First-principles data

When the point defect Bᵢ in 4H-silicon carbide (4H polytype, charge +3, no free-carrier scattering, averaged over directions) is calculated with PBEsol (partly with r2SCAN force constants) + T-matrix and Boltzmann transport (remark: the same calculation in r2SCAN missed its lab check on dopants that give free carriers; the defect's scattering is probably a little low; from a small supercell, whose images affect the defect strongly), the threshold defect concentration (lowering the lattice thermal conductivity at 300 K by 10%) is 1.8e+19 cm⁻³ and the threshold defect concentration (lowering the lattice thermal conductivity at 300 K by 50%) is 5.3e+20 cm⁻³.